formula, symmetry, functional, result
Ca3Nd2Ge5, Cmcm, "a learned potential, on a structure that the potential relaxed and DFT didn't", "volume by a learned potential, on a structure that it relaxed and DFT didn't 24.38 Å³ per atom; formation energy by a learned potential, on a structure that it relaxed and DFT didn't -0.745 eV per atom; energy above rivals by a learned potential, on a structure that it relaxed and DFT didn't 24 meV per atom"
NdMo6O2S6, "R-3, #148", r2SCAN, formation energy -1.3 eV/atom